{"formula": "ScZr4TiSi4", "sg": "P4/m, No. 83", "xc": "r2SCAN", "quadrupole coupling size (Zr) [MHz]": 10.6, "highest NQR line (Zr) [MHz]": 3.14, "field gradient Vzz (Ti) [×10²¹ V/m²]": 0.68, "field gradient's asymmetry (Ti)": 0.49, "quadrupole coupling size (Ti) [MHz]": 4.07, "highest NQR line (Ti) [MHz]": 0.851}
{"formula": "Ca8Mg2Ir", "sg": "C2/m", "xc": "r2SCAN", "elastic constant (C46) [GPa]": 4.7}